DFT results

Crystal; System; Method; VBM depth below vacuum [eV]
BiSb5Te9; free-standing 2D crystal, -1% in-plane uniaxial strain perpendicular to the shortest lattice vector; PBE; 5.0